First-principles data

[r²SCAN+rVV10] CsTlSe [P4/nmm] (remark: doubtful: it includes the strain energy of another functional's geometry): heat of formation = -0.9 eV/atom
[DFT (PBEsol)] Ge5Pb3C6 [Cm]: volume = 17 Å³/atom